tetragonal KNaLiPS4 (I-4, no. 82) / r²SCAN / rigidity modulus 14.7 GPa / E-modulus 37.7 GPa / Poisson's coefficient ν 0.28 / density 2.07 g/cm^3 / hydrostatic bulk modulus 27.5 GPa / A^U 0.35
monoclinic Rb2PuI4Cl2 (C2/m, no. 12) / r2SCAN+U / average Bader charge of Rb 0.87 e / average Bader charge of Pu 2.01 e / average Bader charge of I -0.60 e / average Bader charge of Cl -0.69 e
monoclinic ScNi3As2 (C2/m, no. 12) / r²SCAN / ω_p 2.31 eV / Fermi-surface rms average of v_F 2.37 ×10⁵ m/s / λ × ρ_0 23.6 ×10⁻¹⁶ Ω m² / plasma frequency along the direction where it is lowest 1.75 eV / largest intraband plasma frequency 2.95 eV / product of bulk resistivity and mean free path (ρ_0λ) along the optimal axis 16.4 ×10⁻¹⁶ Ω m²
cubic Ba2HfTcO6 (Fm-3m, no. 225) / r²SCAN / abs(C_Q) for Hf 30.3 MHz / highest NQR transition frequency for Hf 6.49 MHz / V_zz(Tc) -0.115 ×10²¹ V/m² / quadrupole asymmetry parameter for technetium 0.00 / abs(C_Q) for Tc 0.357 MHz / highest NQR transition frequency for Tc 0.060 MHz
monoclinic La3AuAl3 (C2/m, no. 12) / r²SCAN / ω_p 1.94 eV / Fermi-surface rms average of v_F 2.37 ×10⁵ m/s / λ × ρ_0 34.1 ×10⁻¹⁶ Ω m² / plasma frequency along the direction where it is lowest 1.68 eV / largest intraband plasma frequency 2.13 eV / product of bulk resistivity and mean free path (ρ_0λ) along the optimal axis 27.9 ×10⁻¹⁶ Ω m²
orthorhombic Mg3Ni2Si3 (Cmcm, no. 63) / r²SCAN / closest Ni–Si contact distance 2.29 Å / closest Mg–Ni contact distance 2.75 Å / closest Mg–Si contact distance 2.75 Å
hexagonal Zr2Zn2InAl (P-6m2, no. 187) / r²SCAN / rigidity modulus 70.5 GPa / E-modulus 174 GPa / Poisson's coefficient ν 0.24 / density 6.82 g/cm^3 / hydrostatic bulk modulus 110 GPa / A^U 0.24
LiGaSnO4 (Imma) / r²SCAN / E(VB) − E(VB−1) 0.07 eV
Sc3SiC (P4/mbm) / r²SCAN / reflectivity at 450 nm 40 % / reflectivity at 550 nm 44 % / reflectivity at 633 nm 45 % / reflectivity at 650 nm 44 %
rhombohedral Ni3AuP8 (R-3, no. 148) / r²SCAN / average Bader charge of Ni 0.21 e / average Bader charge of Au -0.16 e / average Bader charge of P -0.06 e
monoclinic Np(PO4)F (C2/m, no. 12) / r²SCAN / closest P–O contact distance 1.52 Å / closest Np–O contact distance 2.21 Å / closest Np–F contact distance 2.24 Å
monoclinic MnGe2F6 (C2/c, no. 15) / r2SCAN+U+rVV10 / VB1–VB2 splitting in the spin channel of the VBM 0.23 eV